DFT results

[VASP (PBEsol)] 10^19.2 cm⁻³ Tl-doped SnS from growth at 450 °C and anion share 0.5: log10 of the hole concentration in cm⁻³ = 19.21, log10 of the compensating charge density in cm⁻³ = 13.57
[VASP (RPBE)] Pt/Pd(111) with an interlayer of Rh and −2% strain on the slab: εd = -2.28 eV, minimum site-exchange energy with the second layer = 0.19 eV, height of OH above the scaling line = 0.16 eV, overpotential for oxygen electroreduction = 0.556 V, hydrogen overvoltage = 0.11 V
[r²SCAN+rVV10] CaHgO2 (R-3m, #166): ρ_calc = 6.68 g cm⁻³, formation energy with respect to competing phases = -90 meV/atom, atomization energy per atom = 4.12 eV/atom
[r²SCAN] MnGa4 (Im-3m), no spin: formation energy = -0.1 eV/atom